DFT results

When the band of the bend of OH bonded to Si (mixed with the Si-O stretch of OH bonded to Si; motion of the slab's own bonds; the higher in wavenumber of 2 such; one mode per cell) at the reacting site before the step Ga-O-H* + HfCl4 → Ga-O-HfCl3* + HCl (earlier: GaMe3 binds at O-H and loses Me as CH4, then H2O replaces the grafted group's Me with OH, releasing CH4 (twice)) on alpha-cristobalite SiO₂ (101) surface carrying 4.9 × 10¹⁴ single silanols/cm² (1.6 nm² cell) is calculated with GGA-PBEsol (remark: not checked against measurements; another conformer than in r2SCAN+rVV10), the infrared intensity I⊥ (per cell, field perpendicular to the surface plane) is 290 km/mol.